{"formula": "K interstitial near the Si(001) interface with Si₄O₅N₂", "case": "0.3 Å into the Si from interface 2, bonded to 1 H + 2 N + 6 O at charge +1, bonded to 1 H + 2 N + 2 O + 2 Si at charge -1", "xc": "DFT-HSE06", "remark": "one site in one model; shallow levels aren't counted; its depth differs with its charge", "q for all E_F within the Si band gap [e]": 1}
{"formula": "B_Si + H near the Si₃N₄/Si(001) interface", "case": "9.3 angstroms inside the silicon from interface 1", "xc": "HISS", "remark": "one site in one model; shallow levels aren't counted", "q for all E_F within the Si band gap [e]": 0.00}
{"formula": "regular Si atom (as a self-trapping site) near the interface of nitrided SiO2 on Si(001)", "case": "at a depth of 1.3 Å in amorphous SiO₂ from interface 1, with 2 N and 2 O nearest neighbors", "xc": "DFT-r2SCAN", "remark": "one site in one model; shallow levels aren't counted", "q for all E_F within the Si band gap [e]": 0.00}
{"formula": "O interstitial near the Si(001) interface with HfO₂", "case": "0.6 Å into the Si from interface 2, the lower (001) face of Si against HfO2, bonded to 2 Si at charge 0, bonded to 1 Hf + 1 Si at charge -2", "xc": "TASK", "remark": "one site in one model; shallow levels aren't counted", "q for all E_F within the Si band gap [e]": 0.00}
{"formula": "O vacancy decorated with 2 F atoms in the interfacial region of Al₂O₃ on Si(001)", "case": "0.2 Å inside the amorphous Al₂O₃ layer from interface 1, the top (001) Si face", "xc": "DFT-r2SCAN", "remark": "one site in one model; shallow levels aren't counted", "q for all E_F within the Si band gap [e]": 0.00}